Crystal  Symmetry  Method  Remark  Computed energy band gap [eV]
Rb3AlGa2Bi3H3  R3, no. 146  DFT-PBEsol  doubtful: the gap is so narrow that the bands may be crossed or inverted  0.05